Calculated properties

r2SCAN+rVV10 gives NbMoSe3Te (P3m1) (remark: doubtful: two programs disagree under rVV10) a density of states N(E) averaged over approximately E<sub>F</sub> ± 0.2 eV of 0.196 states/eV per atom and a maximum atom-resolved spin moment of 0.526 μB. GGA-PBEsol gives rhombohedral CdZnS<sub>2</sub> (R3m) a length of lattice vector a of 3.936 Å, a unit-cell edge length c of 39.10 Å, a theoretical density of 4.595 g/cm^3, a mean nearest-neighbor separation of 2.386 Å, a d<sub>min</sub>(S–first shell) of 2.310 Å and a distance from sulfur to the furthest atom in its first coordination sphere of 2.509 Å.